Simulation summary

compound  system  method  remark  Co 2p3/2 BE (vs. EF, one-point calibration to experiment) [eV]
pristine cobalt (0001) substrate  surface Co atom (bonded to 9 Co, and to C and Ga of the adsorbate; 0.2 Å above the adsorbate-free surface's top heavy atom) beside intact adsorbed GaMe3, adsorbed at an areal density of 1.19/nm²  r2SCAN ΔSCF on r2SCAN+rVV10 geometries  its lab check passed, but had no case like this; its calibration, in a metal, may not carry over; at best metastable, as a reacted form is lower; about the mean of a spin-split line  778.29
pristine CoSi2(111) terminated by a complete Si–Co–Si triple layer  surface Co atom (bonded to 7 Si, and to W of the adsorbate; 0.4 Å below the adsorbate-free surface's top heavy atom) beside intact adsorbed WCl5, adsorbed at an areal density of 0.91/nm²  PBEsol ΔSCF on r2SCAN+rVV10 geometries  its lab check passed, but had no case like this; may be in another magnetic state; its calibration, in a metal, may not carry over; at best metastable, as a reacted form is lower  778.73